With r2SCAN with semicore states, we obtain for an amorphous ternary oxide containing indium and zinc in a mole ratio of 2 to 1 (defect-free) (remark: such values missed their lab check; a learned potential made the glass) a mean size of the quadrupole coupling C_Q of ⁶⁷Zn, highest of 8 quenched samples of 23.7 MHz and a 1σ sample-to-sample spread in the mean absolute ⁶⁷Zn quadrupolar coupling constant C_Q across 8 quenched samples of 1.3 MHz.